First-principles data

slab model of the tetragonal Hf<sub>0.5</sub>Zr<sub>0.5</sub>O<sub>2</sub> (001) surface (P42/nmc, free-standing, 6 cation layers), indexed on a 3.6 × 3.6 × 5.2 Å cell, Hf and Zr in alternate planes, with 3 H2O taken up on each face per 26 Å² cell by r²SCAN+rVV10 (remark: not checked against measurements; the film left that phase as it relaxed, and what it became depends on the search) => surface excess energy per unit area relative to the parent crystal and gaseous H<sub>2</sub>O at 0 K, averaged over both sides -0.662 J m-2, E − E<sub>ref</sub> (ref.: bulk monoclinic P21/c with isolated H<sub>2</sub>O at 0 K) -82.1 meV per cation